Y$_{2}$ScBiO$_{6}$ (space group #146) by GGA-PBEsol → formation energy -3.03 eV/atom
KNa$_{2}$SbI$_{6}$ (space group #83) by PBE+D3(BJ) → formation energy -1.05 eV/atom
Ag$_{2}$TiCrO$_{4}$ (space group #74) by PBE+U → formation energy -1.69 eV/atom
CoNiSi$_{2}$ (space group #4) by GGA-PBEsol → formation energy -0.64 eV/atom
Sr$_{2}$TiSnO$_{6}$ (space group #87) by r²SCAN (remark: doubtful: it includes the strain energy of another functional's geometry) → formation energy -2.95 eV/atom
Mo$_{4}$SSe$_{3}$Te$_{4}$ (space group #156) by LDA → formation energy -0.45 eV/atom
YLaAl$_{2}$O$_{6}$ (space group #164) by SevenNet-0+D3(BJ) (machine-learned potential) → formation energy -3.25 eV/atom
MoWSe4 (space group P-3m1) by rSCAN (remark: doubtful: it includes the strain energy of another functional's geometry) → formation energy -0.68 eV/atom